{"compound": "monoclinic HfO2", "space_group": "P21/c", "system": "N on O's site next to Zr on Hf's site, charge +2, spin 1/2, on the O site with 3 Hf at a mean 2.08 Å, about C1 symmetry, nucleus: O with 1 N at 1.38 Å, 2 Hf at 2.26 to 2.28 Å and 1 Zr at 2.28 Å, 1.38 Å from the atom with the most spin", "method": "r²SCAN on HSE06 geometries", "quadrupole coupling eQVzz/h of ¹⁷O [MHz]": -11.6, "net spin on the atom (in its Voronoi cell) [electrons]": 0.121}
{"compound": "monoclinic ZrO2", "space_group": "P2_1/c", "system": "Pd substitutional on Zr, charge +1, spin 1/2, about C1 symmetry, nucleus: O with 3 Zr at 2.05 to 2.21 Å, 2.76 Å from the atom with the most spin", "method": "DD-PBE0 on HSE06 geometries", "remark": "a lower, rearranged state exists; the sign means little, as η is near 1", "quadrupole coupling eQVzz/h of ¹⁷O [MHz]": 1.18}
{"compound": "α-Al2O3", "space_group": "R-3c", "system": "Os on Al's site, charge -2, spin 1/2, about C1 symmetry, nucleus: O with 4 Al at 1.84 to 2.05 Å, 4.78 Å from the atom with the most spin", "method": "r²SCAN on HSE06 geometries", "remark": "this charge is never the stable one", "quadrupole coupling eQVzz/h of ¹⁷O [MHz]": 3.71, "net spin on the atom (in its Voronoi cell) [electrons]": 0.009}
{"compound": "MgO", "space_group": "Fm-3m", "system": "Na on Mg's site, charge 0, spin 1/2, about Cs symmetry, nucleus: O with 5 Mg at 2.13 to 2.17 Å and 1 Na at 2.23 Å, with the most spin", "method": "r²SCAN on HSE06 geometries", "remark": "HSE06, which gave the structure, may spread the hole too far; its structure isn't quite that of the measured centre", "quadrupole coupling eQVzz/h of ¹⁷O [MHz]": -5.17, "net spin on the atom (in its Voronoi cell) [electrons]": 0.312}
{"compound": "beta-Ga2O3", "space_group": "C2/m", "system": "S on O's site, charge +3, spin 1/2, on the O site with 3 Ga at a mean 1.91 Å, about C1 symmetry, nucleus: O with 3 Ga at 1.85 to 1.97 Å, 2.82 Å from the atom with the most spin", "method": "r²SCAN on HSE06 geometries", "remark": "this charge is never the stable one", "quadrupole coupling eQVzz/h of ¹⁷O [MHz]": 5.72, "net spin on the atom (in its Voronoi cell) [electrons]": 0.062}